formula  symmetry  case  functional  result
ScPbIO6  P312, no. 149  neutral interstitial H atom (H(i)), 27-atom supercell  optB88-vdW  net spin moment of the cell 1 μB; largest spin moment on one atom 0.169 μB
RbMnVBr6  P312, no. 149  neutral missing Br atom (Va(Br)), 27-atom supercell  HSE03  net spin moment of the cell 22 μB; largest spin moment on one atom 4.638 μB
NbW3S8  Pm, no. 6  2D form, 2 ML  rev-vdW-DF2  density of states within about 0.2 eV of the Fermi level 0.284 states/eV per atom
Ca2PdAl3  P6_3/mmc, no. 194  (10-10) slab, 4.8 Å thick  PBEsol  surface energy 0.97 J/m²